DFT results

formula & space group & case & measured & method & remark & result \\
\hline
HfGe2SiO8 & P3 & biaxially strained by +1.2% in the (0001) plane & - & PBE & - & ΔE vs. the undeformed cell 0.360 meV/atom; average in-plane stress (σxx + σyy)/2 (tensile > 0) 0.473 GPa \\
Ge2BiAsTe5 & P3m1 & - & - & rVV10 & doubtful: the gap is so narrow that the bands may be inverted & harmonic average of the effective mass of holes over crystal directions 0.050 m0 \\
Mg3Se2Te & P3m1 & biaxially strained by +1.5% in the (0001) plane & - & PBEsol & - & cell volume per atom 28.8 Å³/atom \\
Ga4NPAs2 & I-4 & biaxially strained by -1% in the (001) plane & - & GFN1-xTB (tight binding) & - & ΔE vs. the undeformed cell 1.346 meV/atom; average in-plane stress (σxx + σyy)/2 (tensile > 0) -1.063 GPa \\
cubic lead(II) titanate & Pm-3m & - & - & GW (G0W0 from PBE) & - & theoretical Eg^dir 2.828 eV \\
In4GaAlAs6 & Cm & - & - & LDA & doubtful: so small a gap may close between the k-points & theoretical energy band gap 0.03 eV \\
Ni3Sn2Bi2 & C2/m & -2% biaxial strain in the (010) plane & - & PBEsol & - & ΔE vs. the undeformed cell 6.528 meV/atom; average in-plane stress (σxx + σyy)/2 (tensile > 0) -2.973 GPa \\
TaNb6N7 & R-3 & pressurized to 3 GPa & - & PBEsol & - & cell volume per atom 10.4 Å³/atom \\
NiAl2 & Immm & +3.6% shear strain between [010] and [001] & - & PW91 & - & theoretical energy band gap 0.00 eV \\
HfN & Fm-3m & on the lattice of TiN & unstrained HfN (NaCl type, Fm-3m): Debye temperature = 291 K (298 K, diffraction, X-ray Debye-Waller factors); unstrained HfN (cubic, Fm-3m): Poisson's ratio = 0.25 & PBE & - & second-order elastic constant C44 147.3 GPa; νH 0.301; vL (polycrystal) 7.320 km s⁻¹; transverse elastic wave velocity in the polycrystal 3.902 km s⁻¹; elastic Debye temperature θD 610.4 K \\
ordered In0.75Al0.25N & Pm & (001) in-plane biaxial strain of +3%, no out-of-plane cell relaxation & - & GFN1-xTB (tight binding) & - & ΔE vs. the undeformed cell 15.67 meV/atom; average in-plane stress (σxx + σyy)/2 (tensile > 0) 4.898 GPa \\
Al2NP & P3m1 & - & - & PBE & - & second-order elastic constant C44 51.91 GPa; νH 0.284; hardness (Vickers, empirical estimate) 8.483 GPa; vL (polycrystal) 8.312 km s⁻¹; transverse elastic wave velocity in the polycrystal 4.567 km s⁻¹; elastic Debye temperature θD 611.2 K \\
zinc-blende aluminum monophosphide & - & biaxially strained by -1.2% in the (110) plane & - & LDA & - & ΔE vs. the undeformed cell 3.361 meV/atom; average in-plane stress (σxx + σyy)/2 (tensile > 0) -2.170 GPa \\
AlB2-type calcium disilicide & P6/mmm & - & CaSi2 (R-3m): density = 2.5 g/cm³ (298 K) & PBEsol & - & calculated density 2.690 g cm⁻³; mean NN distance 2.606 Å; lattice parameter a 4.054 Å; unit-cell parameter c 4.175 Å; d_min(Ca–any atom) 3.136 Å \\
ordered Na0.5Li0.5GaTe2 & P-42_1m & - & - & PBEsol & - & E_f -0.43 eV/atom \\
ordered GaTe0.25Se0.25S0.5 & P3m1 & - & - & r2SCAN+D4 & - & harmonic average of the effective mass of holes over crystal directions 0.267 m0 \\
CuScW2O8 & C2/c & - & - & B3LYP & - & theoretical Eg^dir 2.324 eV \\
dicalcium iron hexahydride (Ca2FeH6) & Fm-3m & at the lattice parameters of Ca2OsH6 & - & HSE06 & - & theoretical Eg^dir 3.836 eV \\
Li2Cu2NCl & Immm & biaxially strained by +1.5% in the (010) plane & - & PBEsol & doubtful & average electron effective mass 0.65 m0 \\
V2SiN2S2 & P-6m2 & biaxially strained by -1.6% in the (0001) plane & - & PBE & - & frequency of the lowest Γ-point optical mode (negative values denote imaginary frequencies) 138.2 cm⁻¹ \\
Ag6InSn & Pmm2 & biaxially strained by +1.5% in the (100) plane & - & PBE & - & electronic density of states near the Fermi level (within about 0.2 eV) 0.317 states/eV per atom; ΔE vs. the undeformed cell 3.011 meV/atom; average in-plane stress (σxx + σyy)/2 (tensile > 0) 1.596 GPa \\
lonsdaleite (carbon) & - & - & C (diamond, Fd-3m): electron mass = 0.386 m_e (single crystal, conductivity, time-resolved cyclotron resonance) & PBEsol & - & average electron effective mass 0.37 m0 \\
LiMn2Te4 & Fd-3m & - & - & LDA & doubtful: it includes the strain energy of another functional's geometry & E_f -0.14 eV/atom \\
In2AlAsSb2 & P3m1 & (0001) in-plane biaxial strain of +3%, no out-of-plane cell relaxation & - & r2SCAN & - & frequency of the lowest Γ-point optical mode (negative values denote imaginary frequencies) 39.23 cm⁻¹ \\